## amorphous InGaZnO4, O atom (bonded to 1 Ga and 3 Zn; 3.89 Å from the defect) at interstitial H (charge -1; as a hydroxyl; nearest metals Zn at 2.4 Å, Zn at 2.4 Å, Zn at 2.5 Å, In at 2.7 Å and Ga at 2.8 Å)
HSE06 on r2SCAN geometries results
remark: such values missed their lab check; a learned potential made the glass; metals trap two of the electrons, and in HSE06 such forms are almost never as stable as charge +1; includes a lasting rearrangement of the glass
C_Q (e²qQ/h) of ¹⁷O: -3.26 MHz

## amorphous In-Ga-Zn-O (In:Ga:Zn = 4:2:3), O atom (bonded to 2 In and 2 Zn; 2.98 Å from the defect) at interstitial H (charge +1; as a hydroxyl; nearest metals Zn at 2.2 Å, Zn at 2.6 Å, In at 2.6 Å, In at 2.7 Å and In at 2.8 Å)
DFT (r2SCAN) results
remark: such values missed their lab check; a learned potential made the glass; the sign means little, as η is near 1
C_Q (e²qQ/h) of ¹⁷O: -1.83 MHz
η (EFG): 0.96

## amorphous Ga-Zn oxide (Ga:Zn = 2:1), O atom (bonded to 2 Ga and 1 Zn; 3.74 Å from the defect) at interstitial H (charge -1; as a hydroxyl; nearest metals Ga at 2.5 Å, Ga at 2.5 Å, Zn at 2.6 Å, Zn at 2.7 Å and Ga at 3.1 Å)
LAK on r2SCAN geometries results
remark: such values missed their lab check; a learned potential made the glass; metals trap two of the electrons, and in HSE06 such forms are almost never as stable as charge +1; includes a lasting rearrangement of the glass
C_Q (e²qQ/h) of ¹⁷O: 5.62 MHz

## amorphous In-Ga mixed oxide with a molar In-to-Ga ratio of 1:1, O atom (neighbours In at 2.11 Å (which has 4 O), In at 2.11 Å (6 O), In at 2.12 Å (6 O); 2.83 Å from the defect) at an O vacancy holding one H (charge -1; as H on metal; the missing O was bonded to 2 In and 1 Ga; nearest metals In at 1.8 Å, In at 2.1 Å, Ga at 2.1 Å, In at 3.7 Å and Ga at 3.7 Å)
DFT (r2SCAN) results
remark: such values missed their lab check; a learned potential made the glass; metals trap two of the electrons, and in HSE06 such forms are almost never as stable as charge +1
C_Q (e²qQ/h) of ¹⁷O: 4.38 MHz
η (EFG): 0.54

## amorphous In-Ga-Zn-O (In:Ga:Zn = 3:2:1), O atom (bonded to 2 In and 1 Ga at 1.81 to 2.28 Å), pristine, quenched model 2
r2SCAN with semicore states results
remark: such values missed their lab check; a learned potential made the glass
C_Q (e²qQ/h) of ¹⁷O: 5.07 MHz

## amorphous In-Ga-Zn-O (In:Ga:Zn = 2:3:1), O atom (bonded to 2 Ga and 1 Zn; to 2 Ga and 2 Zn without the defect; 2.59 Å from the defect) at interstitial H (charge -1; as H on metal; nearest metals Zn at 1.6 Å, Ga at 2.6 Å, Ga at 2.7 Å, Ga at 3.1 Å and Ga at 3.1 Å)
DFT (r2SCAN) results
remark: such values missed their lab check; a learned potential made the glass; usually not the lowest form at this charge
C_Q (e²qQ/h) of ¹⁷O: 4.92 MHz
η (EFG): 0.69

## amorphous In-Zn oxide (In:Zn = 1:3), O atom (bonded to 1 In and 4 Zn; to 1 In and 3 Zn without the defect; 3.38 Å from the defect) at an O vacancy holding one H (charge -1; as H on metal; the missing O was bonded to 1 In and 3 Zn; nearest metals Zn at 1.9 Å, Zn at 2.0 Å, Zn at 2.1 Å, In at 2.1 Å and Zn at 3.0 Å)
LAK on r2SCAN geometries results
remark: such values missed their lab check; a learned potential made the glass; it may ionize in a larger cell; metals trap two of the electrons, and in HSE06 such forms are almost never as stable as charge +1
C_Q (e²qQ/h) of ¹⁷O: -1.75 MHz

## amorphous In-Ga-Zn oxide (In:Ga:Zn = 3:1:1), O atom (bonded to 3 In and 1 Zn; 1.73 Å from the defect) at interstitial H (charge -1; as a hydroxyl; nearest metals In at 2.5 Å, In at 2.6 Å, In at 2.7 Å, Zn at 2.8 Å and In at 2.8 Å)
LAK on r2SCAN geometries results
remark: such values missed their lab check; a learned potential made the glass; metals trap two of the electrons, and in HSE06 such forms are almost never as stable as charge +1; includes a lasting rearrangement of the glass
C_Q (e²qQ/h) of ¹⁷O: -3.39 MHz

## amorphous In-Ga-Zn-O (In:Ga:Zn = 1:4:1), O atom (bonded to 1 In and 2 Ga at 1.90 to 2.14 Å), pristine, quenched model 2
r2SCAN with semicore states results
remark: such values missed their lab check; a learned potential made the glass
C_Q (e²qQ/h) of ¹⁷O: 3.50 MHz

## amorphous In-Ga-Zn-O (In:Ga:Zn = 1:1:2), O atom (bonded to 4 Zn; 3.18 Å from the defect) at an O vacancy (charge 0; the missing O was bonded to 2 Ga and 1 Zn; nearest metals Ga at 1.6 Å, Ga at 1.6 Å, Zn at 2.4 Å, Zn at 3.2 Å and Zn at 3.6 Å)
LAK on r2SCAN geometries results
remark: such values missed their lab check; a learned potential made the glass
C_Q (e²qQ/h) of ¹⁷O: -2.50 MHz

## amorphous In2O3 (a-In2O3), O atom (bonded to 3 In at 2.06 to 2.12 Å), pristine, quenched model 4
DFT (r2SCAN) results
remark: such values missed their lab check; a learned potential made the glass
C_Q (e²qQ/h) of ¹⁷O: 4.81 MHz
η (EFG): 0.67

## amorphous In-Ga-Zn-O (In:Ga:Zn = 2:1:1), O atom (bonded to 4 In; 3.66 Å from the defect) at interstitial H (charge +1; as a hydroxyl; nearest metals Ga at 2.5 Å, Zn at 2.6 Å, In at 2.7 Å, Zn at 2.8 Å and In at 3.0 Å)
HSE06 on r2SCAN geometries results
remark: such values missed their lab check; a learned potential made the glass; includes a lasting rearrangement of the glass
C_Q (e²qQ/h) of ¹⁷O: 3.43 MHz